EAM (force field) predicts that PtPdCoNi (Imma) has an incompressibility of 210 GPa.
GGA-PBEsol predicts that WS (tungsten monosulfide) (P-6m2, no. 187) has an incompressibility of 240 GPa.